DFT results

With r2SCAN, we obtain for the (110) surface of cubic Gd3 O1 Zn1 (space group #221) (top layer a half layer of Gd, then GdZnO) a Gd surface-atom displacement along the outward normal, referenced to the slab center of -0.42 Å.
Calculations on the (10-10) surface of trigonal Hf1 Mn1 Sb2 (space group #164) (top layer Sb, then HfMn) with r2SCAN yield a Sb surface-atom displacement along the outward normal, referenced to the slab center of 0.07 Å.
With r2SCAN, we obtain for the (10-11) surface of 2H-CuAlO2 (space group P63/mmc) (ending in half a plane of Al over O) an Al surface-atom displacement along the outward normal, referenced to the slab center of -0.47 Å.
With r2SCAN, we obtain for the (110) surface of gamma-LiIO3 (top layer O, then I and O) an O surface-atom displacement along the outward normal, referenced to the slab center of 0.13 Å.
Calculations on the (101) surface of tetragonal Ba1 Os2 P2 (space group #139) (top layer a half layer of Ba, then Os) with r2SCAN yield a Ba surface-atom displacement along the outward normal, referenced to the slab center of -0.23 Å.
Calculations on the (201) surface of mawbyite (PbFe2(AsO4)2(OH)2) (top layer O, then 2 O) with r2SCAN+U yield an O surface-atom displacement along the outward normal, referenced to the slab center of -0.16 Å.
Calculations on the (100) surface of tetragonal Ag1 Hf1 (space group #129) (top layer Ag1 Hf1, then Ag1 Hf1) with r2SCAN yield a Hf surface-atom displacement along the outward normal, referenced to the slab center of -0.14 Å and an Ag surface-atom displacement along the outward normal, referenced to the slab center of 0.03 Å.
With r2SCAN+rVV10, we obtain for the (01-111) surface of TaSe2 (space group R-3m) (ending in Se over Se, Ta and Se) a Se surface-atom displacement along the outward normal, referenced to the slab center of -0.45 Å.
With r2SCAN+U, we obtain for the (100) surface of AgFe(SeO3)2 (space group Pna21) (ending in O over O, Se, O and Ag) an O surface-atom displacement along the outward normal, referenced to the slab center of 0.35 Å.
Calculations on the (001) surface of orthorhombic B2 Ca1 Ir2 (space group #70) (top layer Ir, then CaB2) with r2SCAN yield an Ir surface-atom displacement along the outward normal, referenced to the slab center of -0.20 Å.
With r2SCAN+U, we obtain for the (110) surface of NbVF6 (space group P-1) (ending in F over F and F) a F surface-atom displacement along the outward normal, referenced to the slab center of -0.04 Å.
With r2SCAN, we obtain for the (001) surface of monoclinic Ag4 Ba3 Cu2 (space group #12) (top layer Ag, then Ba) an Ag surface-atom displacement along the outward normal, referenced to the slab center of -0.17 Å.
Calculations on the (102) surface of BiMoO4 (space group Cmcm) (ending in O (out of BiMoO4) over BiMoO3 (out of BiMoO4) and BiMoO4) with r2SCAN yield an O surface-atom displacement along the outward normal, referenced to the slab center of 0.44 Å.
With r2SCAN, we obtain for the (103) surface of tetragonal Au2 Be1 (space group #139) (top layer Au, then Be) an Au surface-atom displacement along the outward normal, referenced to the slab center of -0.01 Å.
Calculations on the (10-11) surface of Zr10Al6O (space group P-31m) (ending in half a plane of Zr2O over Al) with r2SCAN yield a Zr surface-atom displacement along the outward normal, referenced to the slab center of -0.37 Å and an O surface-atom displacement along the outward normal, referenced to the slab center of -0.37 Å.
Calculations on the (100) surface of tetragonal Sr2NiMoO6 (top layer O, then O) with r2SCAN+U yield an O surface-atom displacement along the outward normal, referenced to the slab center of -0.17 Å.